Computed values

| Crystal | System | Functional | Remark | Ti 2p3/2 relative binding energy (substrate line set to zero) [eV] |
|---|---|---|---|---|
| bare, unpassivated (100) TiN | surface Ti atom (bonded to 5 N, and to N of the adsorbate; 0.2 Å above the adsorbate-free surface's top heavy atom) beside intact adsorbed NO, adsorption density 0.86 nm⁻² | RPBE ΔSCF on r2SCAN+rVV10 geometries | its lab check passed, but had no case like this | -0.15 |
| bare C54-TiSi2(001) | Ti atom (in Cl3Ti; bonded to 3 Cl, and to 2 Si and 2 Ti of the surface) of reacted TiCl4 (split into Cl3Ti (on Si and Ti) and Cl (on Ti)), coverage 0.64 per nm² | RPBE ΔSCF on r2SCAN+rVV10 geometries | its lab check passed, but had no case like this; the thin slab distorts; the surface is metastable, as it has a lower form; other products may be lower; less sure for a transition metal in a compound | 1.00 |